{"formula": "Li2MgAl", "sg": "F-43m", "xc": "DFT-PBE", "total magnetic moment per atom [μB/atom]": 0.00}